DFT results

gaseous SiPh(OMe)2⁺, singlet, cation of: dimethoxo(phenyl)silicon by ωB97X-D3(BJ) => distance from central Si to ligand C 1.789 Å, distance from central Si to ligand O 1.569 Å, carbon–silicon–oxygen angle 118 deg, angle subtended at Si by two O atoms 123 deg
S-atom loss on electron ionization of gaseous PS$_2$ (products: PS⁺ + S + 2 e⁻) by PBE0-D3(BJ)//ωB97X-D3(BJ) (remark: not checked against measurements) => E$_{th}$ (thermochemical, 0 K) 11.46 eV
the reaction CH3C* → CH2C* + H* on Si/Ti-terminated C54-TiSi2(131) (axes a < b < c) by RPBE//rev-vdW-DF2 => forward barrier E$_a$,fwd, referenced to the adsorbed reactant 0.62 eV
wurtzite-structure Al$_{0.75}$Sc$_{0.25}$N with 16.7% of its cation sites occupied by Y, (0001) film at +3% biaxial strain, one quasi-random Al28Sc12Y8N48 cell, uniform polarization reversal through the layered hexagonal structure by DFT-r2SCAN (remark: not checked against measurements) => polarisation switching barrier 109.3 meV per formula unit, energy of the switched state relative to the initial state, with the dopant sites unchanged 1.9 meV per formula unit
GaAs (F-43m) with Be replacing 1.56% of the Ga atoms (3.4×10²⁰ cm⁻³), periodic array of neutral dopants, at the undoped r2SCAN lattice, no spin-orbit coupling by DFT-r2SCAN (remark: the same calculation in HSE06 missed its lab check) => BM shift (undoped host, RBA, same hole density p) 0.284 eV, optical effective mass of the undoped host at the same hole concentration in the rigid-band approximation 0.396 mₑ, unscreened ħω_p (undoped host, rigid bands, same hole concentration) 1.09 eV
reaction CuHF(g) + e⁻ → CuF⁺(g) + H⁻(g) + e⁻ by B2GP-PLYP-D3(BJ)//ωB97X-D3(BJ) (remark: not checked against measurements) => E$_{th}$ (thermochemical, 0 K) 11.75 eV
freestanding (111)-oriented ZrO$_2$ thin film 4 cation layers thick, cut from the ferroelectric orthorhombic Pca2_1 phase, polar axis c, with 1 × (OH⁻ added on the positive face and H⁺ added on the negative face) per 46 Å² cell by one-shot HSE06 on r²SCAN+rVV10 orbitals and geometries (remark: not checked against measurements) => E$_{surf}$ (mean of both faces, relative to the crystal and free H2O at 0 K) 0.9 J m-2, E$_{rel}$ w.r.t. monoclinic P21/c bulk and H$_2$O(g) at 0 K 388.7 meV per cation, bulk energy difference ΔE, parent phase minus monoclinic (P21/c) phase 62.4 meV per cation, H$_2$O adsorption energy per pair of charges placed on the faces, relative to the clean slab (negative if exothermic) -1.741 eV
an isolated pair of neutral Sn and Lu atoms, lowest electronic state found, relative to the separate atoms by scalar-relativistic r²SCAN (remark: not checked against measurements) => energy relative to the separated atoms at R = 0.4 Å 7907.1 eV, energy relative to the separated atoms at R = 0.45 Å 5439.6 eV, energy relative to the separated atoms at R = 0.5 Å 3840.2 eV, energy relative to the separated atoms at R = 0.6 Å 2070.3 eV, energy relative to the separated atoms at R = 0.7 Å 1182.4 eV, energy relative to the separated atoms at R = 0.8 Å 693.1 eV
the gas-phase dissociative electron attachment e⁻ + Al(OH)3 → Al(OH)2 + OH⁻ by PBE0-D3(BJ)//ωB97X-D3(BJ) (remark: not checked against measurements) => E$_{th}$ (thermochemical, 0 K) 3.68 eV
amorphous In-Ga-Zn oxide (In:Ga:Zn = 5:1:3), O atom (bonded to 2 In and 1 Zn; 2.67 Å from the defect) at an O vacancy holding two H (charge +2; as one H on metal and a hydroxyl; the missing O was bonded to 3 In and 1 Ga; nearest metals Ga at 1.8 Å, In at 2.3 Å, In at 2.3 Å, In at 2.3 Å and In at 3.5 Å) by LAK on r²SCAN geometries (remark: such values missed their lab check; a learned potential made the glass) => ¹⁷O NMR quadrupolar coupling parameter C_Q 3.33 MHz
gaseous [Cu(NEtMe)]2 by PBE0-D3(BJ) => Cu-N bond length (central atom to ligand) 1.995 Å, IAO atomic charge at the Cu centre 0.53 e, q$_{Bader}$(Cu), central atom 0.48 e, separation of the two central atoms 2.271 Å
H + He system (two neutral atoms in free space), lowest electronic state found, spin-unrestricted by scalar-relativistic r²SCAN => N$_α$ − N$_β$ at R = 2 Å 1, N$_α$ − N$_β$ at R = 2.2 Å 1
GaNi (Pm$\bar{3}$m), slip by 1/2[11$\bar{1}$] on the (112) plane by LDA on r²SCAN geometries (remark: not checked against measurements; the energy rises all the way to the end) => unstable SFE with out-of-plane relaxation only 735 mJ/m²
gas-phase electron-impact dissociative ionization e + Ir(CO)(NO) → Ir(NO)⁺ + CO + 2e by r²SCAN-D4//ωB97X-D3(BJ) (remark: not checked against measurements; includes a large, rough spin-orbit shift) => E$_{th}$ (thermochemical, 0 K) 11.22 eV
an N dangling bond (backed by two Ga and one Al) near the interface of Al2O3 on Al0.25Ga0.75N(0001), 1.1 Å into the Al0.25Ga0.75N from interface 2, the N face, (000-1), of Al0.25Ga0.75N against Al2O3, total charge 0, reaction: N• + H2 → N-H + H by LC-ωPBE (remark: one path at one site in one model; a doubtful saddle; no saddle lies above both ends; not checked against measurements) => transition-state energy, E$_{TS}$, with the bare neutral dangling bond and H$_2$ in the gas phase as the energy zero 0.85 eV
an adlayer of HCOO on Rh(111), 1.01 nm² cell by r²SCAN+rVV10//rev-vdW-DF2 (remark: the slab's lower magnetic state isn't used) => mean energy of formation per adspecies at a surface density of 1.0 nm⁻², relative to H$_2$O(g), CH$_4$(g) and H$_2$(g) 1.17 eV, mean energy of formation per adspecies at a surface density of 3.0 nm⁻², relative to H$_2$O(g), CH$_4$(g) and H$_2$(g) 1.12 eV, mean energy of formation per adspecies at a surface density of 5.0 nm⁻², relative to H$_2$O(g), CH$_4$(g) and H$_2$(g) 1.13 eV, mean energy of formation per adspecies at a surface density of 6.0 nm⁻², relative to H$_2$O(g), CH$_4$(g) and H$_2$(g) 1.12 eV, mean energy of formation per adspecies at a surface density of 7.0 nm⁻², relative to H$_2$O(g), CH$_4$(g) and H$_2$(g) 1.13 eV, mean energy of formation per adspecies at a surface density of 7.9 nm⁻², relative to H$_2$O(g), CH$_4$(g) and H$_2$(g) 1.16 eV
gas-phase reaction InH2(NEtMe) → InH3 + MeN=CHMe by CCSD(T)//PBE0-D3(BJ) (remark: not checked against measurements) => ΔH_298K for the reaction 96.3 kJ/mol
adsorbed H atom on suspended monolayer SnS with the puckered, black-phosphorus-like structure by rev-vdW-DF2 (remark: one charge is never the lowest in HSE06 (negative U); such values missed their lab check) => transition level ε(+1/0) measured from the VBM 1.01 eV, donor ionization energy (+1/0) 0.50 eV, vacuum-referenced (+1/0) charge transition level -3.78 eV, acceptor ionization energy (0/-1) 0.84 eV, transition level ε(0/-1) measured down from the CBM 0.66 eV, vacuum-referenced (0/-1) charge transition level -3.95 eV
homolytic cleavage of the Se–Cl bond in gaseous SeCl by r²SCAN-D4//ωB97X-D3(BJ) (remark: not checked against measurements) => bond dissociation energy D_0 2.85 eV
Si-terminated fluorite CoSi2(100) with one adsorbed N atom per cell, 113 Å² surface cell by PBEsol + Boltzmann transport (remark: the same calculation in r2SCAN missed its lab check on pure metals; the bare face reconstructs in this cell; includes a change of the whole surface's reconstruction) => 1 - p (0 for a specular surface) 0.587, one surface's contribution to (ρ − ρ$_0$)d in a thick film 9.71 μΩ cm nm, diffuse scattering cross section per defect -5.5 Å², Δ(ρd) at 1 defect/nm², relative to the clean surface -0.91 μΩ cm nm
Ni + Se system (two neutral atoms in free space), lowest electronic state found, relative to the separate atoms by scalar-relativistic LDA (remark: not checked against measurements) => energy relative to the separated atoms at R = 2 Å -4.880 eV
a free-standing (-111) film of 5 cation layers cut from monoclinic (P21/c) Hf0.5Zr0.5O2, Hf and Zr in alternate planes, 1×2 cell, bare by r²SCAN+rVV10 (remark: not checked against measurements) => E$_{surf}$ (mean of both faces) 1.4 J m-2, energy with respect to the bulk monoclinic (P21/c) phase 392.0 meV per cation, absolute value of the vacuum-level discontinuity across the film 0.00 eV
rearranged form of amorphous SiO2 with F, one impact of a neutral 25 eV H atom, incident along the normal, aimed at a point 0.1 Å from the highest Si atom, on a line that passes 0.89 Å from F 0.8 Å above the top and 0.10 Å from Si 0.4 Å below the top, slab at 0 K, depths below the host's highest atom, negative above it by r²SCAN molecular dynamics (remark: one trajectory, not a mean; a learned potential made the glass) => distance between the projectile and the closest atom at time 5.6 fs 0.78 Å, distance between the projectile and the closest atom at time 6.4 fs 1.06 Å, distance between the projectile and the closest atom at time 7.4 fs 1.64 Å, distance between the projectile and the closest atom at time 8.4 fs 2.03 Å, distance between the projectile and the closest atom at time 9.3 fs 2.52 Å, distance between the projectile and the closest atom at time 10.3 fs 3.06 Å
Cl⁺ fragment ion production via e⁻ + TiCl$_2$Br → TiClBr + Cl⁺ + 2e⁻ in the gas phase by r²SCAN-D4//ωB97X-D3(BJ) (remark: not checked against measurements) => E$_{th}$ (thermochemical, 0 K) 17.70 eV
OH-terminated amorphous Ta$_2$O$_5$ (4.7 OH nm⁻²), trichloro(cyclopentadienyl)hafnium adsorbed, 1.27 nm² cell, gas at 10 Pa by transition-state theory on ωB97M-V//r²SCAN+rVV10 (remark: not checked against measurements; includes a surface proton's move; one patch of a glass that a learned potential made; the slab has a lower form) => log₁₀ of the equilibrium fractional surface coverage of the undissociated molecule at 250 °C, reactions excluded 0.0
gas-phase oxidative addition Ir(C2H4)Cp + CH3CH2I → Ir(C2H4)(C2H5)CpI by PW6B95-D3(BJ)//ωB97X-D3(BJ) (remark: the same calculation in ωB97M-V missed its lab check on transition metals' reaction enthalpies) => 298 K reaction enthalpy -196.0 kJ/mol
gas-phase cleavage of the parent ion RuF2Cl2⁺ into the fragment ion RuF2Cl⁺ and atomic Cl by ωB97M-V//ωB97X-D3(BJ) (remark: not checked against measurements; a ground state's spin is unsure) => energy change on dissociation at 0 K 2.21 eV
amorphous In-Ga-O with In:Ga = 1:5, In atom (bonded to 5 O; 2.63 Å from the defect) at interstitial H (charge -1; as a hydroxyl; nearest metals Ga at 2.4 Å, Ga at 2.4 Å, In at 2.5 Å, In at 2.6 Å and Ga at 3.0 Å) by HSE06 on r²SCAN geometries (remark: such values missed their lab check, which had only other elements; a learned potential made the glass; metals trap two of the electrons, and in HSE06 such forms are almost never as stable as charge +1; the sign means little, as η is near 1) => ¹¹⁵In quadrupolar coupling constant C_Q -294 MHz
amorphous In-Ga-O with In:Ga = 1:2, In atom (bonded to 5 O; 3.87 Å from the defect) at interstitial H (charge -1; as a hydroxyl; nearest metals Ga at 2.5 Å, In at 2.6 Å, Ga at 2.7 Å, In at 2.7 Å and In at 3.5 Å) by DFT-r2SCAN (remark: not checked against measurements; a learned potential made the glass; metals trap two of the electrons, and in HSE06 such forms are almost never as stable as charge +1; includes a lasting rearrangement of the glass; without the cell's charged background, about 0.2 eV higher per unit of positive charge; with the core hole its sign may differ) => initial-state chemical shift of the In 1s binding energy from its mean in the defect-free film 0.04 eV, In 1s binding energy shift without final-state effects, relative to the same atom in the absence of the defect -0.01 eV
H$_3$PO$_4$-induced Zr–O bond scission in Zr(OH)$_3$-OSi(OH)$_3$ (a cluster representing zirconium silicate) in water, 3 further explicit waters, etchant at 1 mol/L, a path on which the metal first binds the new group by PBE0-D3(BJ)/SMD//B3LYP-D4 (remark: this method missed its lab check; includes the metal's uptake of water; the metal may hold too few waters; forms with a further bridge, which can be much lower, were left out) => Gibbs free energy of the reactant complex relative to the separated reactants at 25 °C -57.0 kJ/mol, Gibbs free energy of the first transition state (Zr-O bond formation) relative to the separated reactants at 25 °C -25.3 kJ/mol, ΔG of the first intermediate (bond unbroken, new non-aqua ligand on the metal) vs. separated reactants at 25 °C -76.4 kJ/mol, ΔG of the second intermediate vs. separated reactants (bond intact, new ligand other than H2O on the metal, 25 °C) -40.5 kJ/mol, TS3 free energy vs. free reactants (Zr-O bond rupture, 25 °C) -27.5 kJ/mol, relative Gibbs energy of the post-reaction complex (25 °C, separated reactants as zero) -42.1 kJ/mol
thermal atomic layer deposition of RhAl from Rh(CH$_2$CHCH$_2$)(CO)$_2$ followed by Al(CH$_3$)$_3$ on the mixed Al/Rh-terminated RhAl(110) surface, doses: 10 Pa for 2 s then 100 Pa for 10 s, with 5 s purges by a mean-field microkinetic model on RPBE//rev-vdW-DF2 (worse than guessing on published processes) (remark: this model missed its lab check; the model has no sink for the precursor's carbon, so any that stays limits growth; no growth of RhAl, with solid C favoured; that may be false, as this functional puts deposition too far uphill; not yet steady) => net Al GPC at 300 °C 0.019 atoms/nm², net Rh GPC at 300 °C 0.00 atoms/nm², net Al GPC at 400 °C 0.0057 atoms/nm², net Rh GPC at 400 °C 0.00 atoms/nm²
single Ru adatom on bare wurtzite ZnO(10-10) by HSE06+D3(BJ)//r²SCAN+rVV10 (remark: the same calculation in r2SCAN+rVV10 missed its lab check on metal adatoms; the adatom is metastable, as it's lower once it enters or rearranges the surface; functionals disagree on its spin) => E$_b$ of the adatom relative to the free atom (negative = bound) -1.967 eV